Formula & Space group & Case & Method & Calculated band gap [eV] \\
\hline
Ga$_{6}$Co$_{5}$Mn & Cmmm & lattice parameters set to MnCo$_{5}$Al$_{6}$ values & r²SCAN & 0.00 \\